First-principles data

1. K2Cu(C2O4)2·4H2O (space group P2_1/c, #14): r2SCAN+rVV10 shear modulus 11.4 GPa, Young's modulus 29.9 GPa, Poisson ratio 0.31, density 2.30 g/cm³, hydrostatic bulk modulus 23.6 GPa, universal anisotropy index 1.3
2. In2Rh3Hf2 (space group R-3m, #166): r2SCAN shear modulus 58.6 GPa, Young's modulus 155 GPa, Poisson ratio 0.33, density 11.4 g/cm³, hydrostatic bulk modulus 148 GPa, universal anisotropy index 0.47
3. Zr2NiPdAu2In2 (space group P-4m2): r2SCAN shear modulus 27.4 GPa, Young's modulus 77.3 GPa, Poisson ratio 0.41, density 11.2 g/cm³, hydrostatic bulk modulus 145 GPa, universal anisotropy index 4.0
4. ZnIrCoNb (space group F-43m, #216): r2SCAN shear modulus 76.1 GPa, Young's modulus 205 GPa, Poisson ratio 0.34, density 12 g/cm³, hydrostatic bulk modulus 217 GPa, universal anisotropy index 1.6
5. AsTe3 (space group R-3m, #166): r2SCAN+rVV10 shear modulus 12.1 GPa, Young's modulus 34.0 GPa, Poisson ratio 0.41, density 6.69 g/cm³, hydrostatic bulk modulus 61.2 GPa, universal anisotropy index 4.9
6. SnZn2Y2 (space group Cmmm, #65): r2SCAN shear modulus 39.6 GPa, Young's modulus 100 GPa, Poisson ratio 0.26, density 6.35 g/cm³, hydrostatic bulk modulus 69.2 GPa, universal anisotropy index 0.51
7. Al7Pd16Y6 (space group Fm-3m, #225): r2SCAN shear modulus 49.3 GPa, Young's modulus 130 GPa, Poisson ratio 0.32, density 8.01 g/cm³, hydrostatic bulk modulus 122 GPa, universal anisotropy index 0.06
8. SnMnNi2O6 (space group R3, #146): r2SCAN+U shear modulus 103 GPa, Young's modulus 264 GPa, Poisson ratio 0.29, density 6.29 g/cm³, hydrostatic bulk modulus 206 GPa, universal anisotropy index 0.07